| formula | case | theory | remark | result |
|---|---|---|---|---|
| a-In–Ga–Zn–O with cation ratio In:Ga:Zn = 1:2:1 | O atom (bonded to 1 In and 3 Ga; to 1 In and 2 Ga without the defect; 3.99 Å from the defect) at an O vacancy (charge +2; the missing O was bonded to 3 Ga; nearest metals Ga at 2.5 Å, Ga at 2.7 Å, Ga at 3.3 Å, Zn at 3.3 Å and Zn at 3.4 Å) | DFT (r2SCAN) | not checked against measurements; a learned potential made the glass; includes a lasting rearrangement of the glass; without the cell's charged background, about 0.2 eV higher per unit of positive charge; with the core hole its sign may differ | O 1s binding energy shift without final-state effects, relative to the O average in the defect-free film 0.12 eV; O 1s BE shift (initial state only, same atom, defective minus pristine) 0.31 eV |
| amorphous indium gallium oxide with an atomic In:Ga ratio of 2:1 | O atom (bonded to 2 In and 2 Ga; 2.64 Å from the defect) at an O vacancy (charge +2; the missing O was bonded to 3 In and 1 Ga; nearest metals Ga at 2.1 Å, In at 2.2 Å, In at 2.6 Å, In at 2.6 Å and Ga at 3.3 Å) | DFT (r2SCAN) | not checked against measurements; a learned potential made the glass; without the cell's charged background, about 0.2 eV higher per unit of positive charge; with the core hole its sign may differ | O 1s binding energy shift without final-state effects, relative to the O average in the defect-free film 0.38 eV; O 1s BE shift (initial state only, same atom, defective minus pristine) 0.27 eV |
| amorphous InGaZnO4 | O atom (bonded to 2 In and 1 Ga; 2.18 Å from the defect) at interstitial H (charge -1; as a hydroxyl; nearest metals In at 2.5 Å, Ga at 2.6 Å, Ga at 2.7 Å, In at 2.8 Å and Ga at 2.9 Å) | DFT (r2SCAN) | not checked against measurements; a learned potential made the glass; metals trap two of the electrons, and in HSE06 such forms are almost never as stable as charge +1; without the cell's charged background, about 0.2 eV higher per unit of positive charge; with the core hole its sign may differ | O 1s binding energy shift without final-state effects, relative to the O average in the defect-free film -0.19 eV; O 1s BE shift (initial state only, same atom, defective minus pristine) 0.18 eV |
| a-In–Ga–Zn–O with cation ratio In:Ga:Zn = 1:3:2 | O atom (bonded to 1 Ga and 2 Zn; 3.28 Å from the defect) at interstitial H (charge +1; as a hydroxyl; nearest metals Zn at 2.4 Å, In at 2.4 Å, Zn at 2.5 Å, Zn at 2.7 Å and Zn at 2.7 Å) | DFT (r2SCAN) | not checked against measurements; a learned potential made the glass; without the cell's charged background, about 0.2 eV higher per unit of positive charge; with the core hole its sign may differ | O 1s binding energy shift without final-state effects, relative to the O average in the defect-free film -0.39 eV; O 1s BE shift (initial state only, same atom, defective minus pristine) 0.11 eV |
| amorphous gallium zinc oxide with an atomic Ga:Zn ratio of 5:1 | O atom (bonded to 3 Ga; 2.66 Å from the defect) at an O vacancy holding one H (charge -1; as H on metal; the missing O was bonded to 3 Ga; nearest metals Ga at 1.3 Å, Ga at 2.0 Å, Ga at 2.4 Å, Ga at 3.0 Å and Ga at 3.5 Å) | DFT (r2SCAN) | not checked against measurements; a learned potential made the glass; metals trap two of the electrons, and in HSE06 such forms are almost never as stable as charge +1; without the cell's charged background, about 0.2 eV higher per unit of positive charge; with the core hole its sign may differ | O 1s binding energy shift without final-state effects, relative to the O average in the defect-free film -0.21 eV; O 1s BE shift (initial state only, same atom, defective minus pristine) -0.18 eV |
| a-In–Ga–Zn–O with cation ratio In:Ga:Zn = 10:1:1 | O atom (bonded to 3 In and 1 Zn; 2.84 Å from the defect) at an O vacancy (charge +2; the missing O was bonded to 3 In and 1 Zn; nearest metals Zn at 2.1 Å, In at 2.2 Å, In at 2.3 Å, In at 2.3 Å and Ga at 3.4 Å) | DFT (r2SCAN) | not checked against measurements; a learned potential made the glass; without the cell's charged background, about 0.2 eV higher per unit of positive charge; with the core hole its sign may differ | O 1s binding energy shift without final-state effects, relative to the O average in the defect-free film 0.19 eV; O 1s BE shift (initial state only, same atom, defective minus pristine) 0.33 eV |
| amorphous In-Ga-Zn oxide (In:Ga:Zn = 4:2:3) | O atom (bonded to 4 In; to 3 In without the defect; 3.90 Å from the defect) at an O vacancy holding one H (charge -1; as H on metal; the missing O was bonded to 2 In and 2 Ga; nearest metals In at 1.5 Å, Zn at 1.7 Å, In at 2.3 Å, Ga at 2.8 Å and Ga at 3.7 Å) | DFT (r2SCAN) | not checked against measurements; a learned potential made the glass; metals trap two of the electrons, and in HSE06 such forms are almost never as stable as charge +1; without the cell's charged background, about 0.2 eV higher per unit of positive charge; with the core hole its sign may differ | O 1s binding energy shift without final-state effects, relative to the O average in the defect-free film 0.00 eV; O 1s BE shift (initial state only, same atom, defective minus pristine) 0.08 eV |
| amorphous In-Ga-Zn oxide (In:Ga:Zn = 1:3:6) | O atom (bonded to 4 Zn; 3.15 Å from the defect) at an O vacancy (charge +2; the missing O was bonded to 1 Ga and 3 Zn; nearest metals Zn at 1.9 Å, Zn at 2.4 Å, Ga at 2.8 Å, Zn at 3.0 Å and Zn at 3.1 Å) | DFT (r2SCAN) | not checked against measurements; a learned potential made the glass; without the cell's charged background, about 0.2 eV higher per unit of positive charge; with the core hole its sign may differ | O 1s binding energy shift without final-state effects, relative to the O average in the defect-free film -0.12 eV; O 1s BE shift (initial state only, same atom, defective minus pristine) 0.19 eV |
| amorphous gallium zinc oxide with an atomic Ga:Zn ratio of 2:1 | O atom (bonded to 1 Ga and 3 Zn; 3.19 Å from the defect) at an O vacancy holding one H (charge -1; as H on metal; the missing O was bonded to 2 Ga and 2 Zn; nearest metals Ga at 1.1 Å, Ga at 1.7 Å, Zn at 2.5 Å, Ga at 3.2 Å and Zn at 3.4 Å) | DFT (r2SCAN) | not checked against measurements; a learned potential made the glass; metals trap two of the electrons, and in HSE06 such forms are almost never as stable as charge +1; includes a lasting rearrangement of the glass; without the cell's charged background, about 0.2 eV higher per unit of positive charge; with the core hole its sign may differ | O 1s binding energy shift without final-state effects, relative to the O average in the defect-free film 0.22 eV; O 1s BE shift (initial state only, same atom, defective minus pristine) 0.51 eV |
| amorphous In-Ga-Zn oxide (In:Ga:Zn = 1:1:2) | O atom (bonded to 1 Ga and 3 Zn; 2.86 Å from the defect) at an O vacancy (charge 0; the missing O was bonded to 2 In and 2 Zn; nearest metals Zn at 1.7 Å, In at 2.2 Å, In at 2.6 Å, Zn at 3.0 Å and Ga at 3.1 Å) | DFT (r2SCAN) | not checked against measurements; a learned potential made the glass; with the core hole its sign may differ | O 1s binding energy shift without final-state effects, relative to the O average in the defect-free film 0.56 eV; O 1s BE shift (initial state only, same atom, defective minus pristine) 0.17 eV |
| a-In–Ga–Zn–O with cation ratio In:Ga:Zn = 2:1:1 | O atom (bonded to 2 In and 1 Zn; to 2 In and 2 Zn without the defect; 3.34 Å from the defect) at an O vacancy holding two H (charge 0; as two H on metals; the missing O was bonded to 4 In; nearest metals In at 1.9 Å, In at 2.4 Å, In at 2.6 Å, In at 3.5 Å and In at 3.6 Å) | DFT (r2SCAN) | not checked against measurements; a learned potential made the glass; includes a lasting rearrangement of the glass; with the core hole its sign may differ | O 1s binding energy shift without final-state effects, relative to the O average in the defect-free film -0.19 eV; O 1s BE shift (initial state only, same atom, defective minus pristine) -0.39 eV |
| amorphous In-Zn oxide (In:Zn = 1:3) | O atom (bonded to 2 In and 2 Zn; 3.13 Å from the defect) at an O vacancy (charge 0; the missing O was bonded to 1 In and 3 Zn; nearest metals Zn at 1.7 Å, Zn at 1.9 Å, In at 2.2 Å, Zn at 2.4 Å and Zn at 3.1 Å) | DFT (r2SCAN) | not checked against measurements; a learned potential made the glass; it may ionize in a larger cell; with the core hole its sign may differ | O 1s binding energy shift without final-state effects, relative to the O average in the defect-free film 0.21 eV; O 1s BE shift (initial state only, same atom, defective minus pristine) 0.13 eV |
| amorphous indium gallium oxide with an atomic In:Ga ratio of 1:1 | O atom (bonded to 4 In; 3.72 Å from the defect) (the higher in shift of 2 such) at interstitial H (charge -1; as a hydroxyl; nearest metals In at 2.7 Å, In at 2.7 Å, Ga at 2.9 Å, In at 3.0 Å and In at 3.0 Å) | DFT (r2SCAN) | not checked against measurements; a learned potential made the glass; metals trap two of the electrons, and in HSE06 such forms are almost never as stable as charge +1; without the cell's charged background, about 0.2 eV higher per unit of positive charge; with the core hole its sign may differ | O 1s binding energy shift without final-state effects, relative to the O average in the defect-free film 0.14 eV; O 1s BE shift (initial state only, same atom, defective minus pristine) 0.06 eV |
| amorphous indium zinc oxide with an atomic In:Zn ratio of 1:5 | O atom (bonded to 1 In and 3 Zn; 3.43 Å from the defect) at interstitial H (charge -1; as H on metal; nearest metals Zn at 1.6 Å, Zn at 1.7 Å, Zn at 2.7 Å, Zn at 2.8 Å and In at 2.8 Å) | DFT (r2SCAN) | not checked against measurements; a learned potential made the glass; usually not the lowest form at this charge; without the cell's charged background, about 0.2 eV higher per unit of positive charge; with the core hole its sign may differ | O 1s binding energy shift without final-state effects, relative to the O average in the defect-free film 0.51 eV; O 1s BE shift (initial state only, same atom, defective minus pristine) -0.04 eV |
| amorphous indium zinc oxide with an atomic In:Zn ratio of 1:1 | O atom (bonded to 3 In; 3.77 Å from the defect) at an O vacancy (charge 0; the missing O was bonded to 2 In and 1 Zn; nearest metals Zn at 1.7 Å, In at 1.7 Å, In at 2.1 Å, In at 3.2 Å and In at 3.4 Å) | DFT (r2SCAN) | not checked against measurements; a learned potential made the glass; with the core hole its sign may differ | O 1s binding energy shift without final-state effects, relative to the O average in the defect-free film -0.26 eV; O 1s BE shift (initial state only, same atom, defective minus pristine) -0.08 eV |
| amorphous In-Ga-Zn oxide (In:Ga:Zn = 5:1:3) | O atom (bonded to 3 In; 2.99 Å from the defect) at interstitial H (charge +1; as a hydroxyl; nearest metals In at 2.5 Å, In at 2.7 Å, Zn at 2.8 Å, In at 2.9 Å and In at 3.0 Å) | DFT (r2SCAN) | not checked against measurements; a learned potential made the glass; without the cell's charged background, about 0.2 eV higher per unit of positive charge; with the core hole its sign may differ | O 1s binding energy shift without final-state effects, relative to the O average in the defect-free film -0.29 eV; O 1s BE shift (initial state only, same atom, defective minus pristine) -0.03 eV |
| amorphous indium zinc oxide with an atomic In:Zn ratio of 5:1 | O atom (neighbours In at 2.17 Å (which has 5 O), In at 2.19 Å (6 O), In at 2.26 Å (5 O), In at 2.28 Å (5 O)), defect-free, quenched sample 1 | DFT (r2SCAN) | not checked against measurements; a learned potential made the glass | O 1s binding energy shift without final-state effects, relative to the O average in the defect-free film 0.43 eV |
| amorphous In2O3 | O atom (bonded to 4 In; 3.42 Å from the defect) at an O vacancy holding one H (charge -1; as H on metal; the missing O was bonded to 3 In; nearest metals In at 1.8 Å, In at 1.9 Å, In at 2.2 Å, In at 3.5 Å and In at 3.5 Å) | DFT (r2SCAN) | not checked against measurements; a learned potential made the glass; it may ionize in a larger cell; metals trap two of the electrons, and in HSE06 such forms are almost never as stable as charge +1; without the cell's charged background, about 0.2 eV higher per unit of positive charge; with the core hole its sign may differ | O 1s binding energy shift without final-state effects, relative to the O average in the defect-free film 0.14 eV; O 1s BE shift (initial state only, same atom, defective minus pristine) -0.13 eV |
| amorphous indium zinc oxide with an atomic In:Zn ratio of 1:2 | O atom (bonded to 2 In and 2 Zn; 3.18 Å from the defect) at an O vacancy holding one H (charge -1; as H on metal; the missing O was bonded to 4 In; nearest metals In at 1.9 Å, In at 2.2 Å, In at 2.3 Å, In at 2.7 Å and Zn at 2.9 Å) | DFT (r2SCAN) | not checked against measurements; a learned potential made the glass; it may ionize in a larger cell; metals trap two of the electrons, and in HSE06 such forms are almost never as stable as charge +1; without the cell's charged background, about 0.2 eV higher per unit of positive charge; with the core hole its sign may differ | O 1s binding energy shift without final-state effects, relative to the O average in the defect-free film 0.17 eV; O 1s BE shift (initial state only, same atom, defective minus pristine) -0.06 eV |
| amorphous gallium zinc oxide with an atomic Ga:Zn ratio of 1:1 | O atom (bonded to 1 Ga and 3 Zn; 4.00 Å from the defect) at an O vacancy (charge 0; the missing O was bonded to 2 Ga and 1 Zn; nearest metals Zn at 1.6 Å, Ga at 1.6 Å, Ga at 2.7 Å, Zn at 3.7 Å and Ga at 3.7 Å) | DFT (r2SCAN) | not checked against measurements; a learned potential made the glass; with the core hole its sign may differ | O 1s binding energy shift without final-state effects, relative to the O average in the defect-free film 0.12 eV; O 1s BE shift (initial state only, same atom, defective minus pristine) -0.05 eV |
| a-In–Ga–Zn–O with cation ratio In:Ga:Zn = 2:2:1 | O atom (neighbours Ga at 1.79 Å (which has 4 O), In at 2.16 Å (5 O), In at 2.21 Å (5 O)), defect-free, quenched sample 5 | DFT (r2SCAN) | not checked against measurements; a learned potential made the glass | O 1s binding energy shift without final-state effects, relative to the O average in the defect-free film -0.03 eV |
| a-In–Ga–Zn–O with cation ratio In:Ga:Zn = 3:1:1 | O atom (bonded to 2 In and 1 Ga; 3.62 Å from the defect) at an O vacancy holding one H (charge -1; as H on metal; the missing O was bonded to 2 In and 1 Zn; nearest metals In at 1.6 Å, In at 2.1 Å, In at 2.2 Å, Zn at 2.6 Å and Zn at 3.1 Å) | DFT (r2SCAN) | not checked against measurements; a learned potential made the glass; it may ionize in a larger cell; metals trap two of the electrons, and in HSE06 such forms are almost never as stable as charge +1; without the cell's charged background, about 0.2 eV higher per unit of positive charge; with the core hole its sign may differ | O 1s binding energy shift without final-state effects, relative to the O average in the defect-free film -0.26 eV; O 1s BE shift (initial state only, same atom, defective minus pristine) 0.16 eV |
| a-In–Ga–Zn–O with cation ratio In:Ga:Zn = 3:2:1 | O atom (bonded to 1 In, 1 Ga and 2 Zn; 3.16 Å from the defect) at interstitial H (charge +1; as a hydroxyl; nearest metals In at 2.5 Å, In at 2.7 Å, In at 2.7 Å, In at 2.9 Å and Ga at 2.9 Å) | DFT (r2SCAN) | not checked against measurements; a learned potential made the glass; without the cell's charged background, about 0.2 eV higher per unit of positive charge; with the core hole its sign may differ | O 1s binding energy shift without final-state effects, relative to the O average in the defect-free film 0.28 eV; O 1s BE shift (initial state only, same atom, defective minus pristine) 0.36 eV |
| a-In–Ga–Zn–O with cation ratio In:Ga:Zn = 3:1:2 | O atom (bonded to 2 In and 1 Ga; 3.38 Å from the defect) at interstitial H (charge -1; as a hydroxyl; nearest metals Zn at 2.5 Å, Ga at 2.9 Å, In at 2.9 Å, Ga at 2.9 Å and In at 3.0 Å) | DFT (r2SCAN) | not checked against measurements; a learned potential made the glass; it may ionize in a larger cell; metals trap two of the electrons, and in HSE06 such forms are almost never as stable as charge +1; without the cell's charged background, about 0.2 eV higher per unit of positive charge; with the core hole its sign may differ | O 1s binding energy shift without final-state effects, relative to the O average in the defect-free film -0.47 eV; O 1s BE shift (initial state only, same atom, defective minus pristine) -0.17 eV |